Calculated properties

tetragonal AgPt₂Mo in P4/mmm by hybrid DFT (HSE06) => density of states within about 0.4 eV of the Fermi level 0.445 states/eV per atom
tetragonal Cu₂AgPd₃ in P4/mmm, neutral copper on the palladium site (CuPd) (8-fold site), 24-atom host supercell by hybrid DFT (HSE06) => density of states within about 0.4 eV of the Fermi level 0.237 states/eV per atom